Computed values

With LDA, we obtain for wolframite-type scandium tantalate a formation energy per atom of -3.58 eV/atom.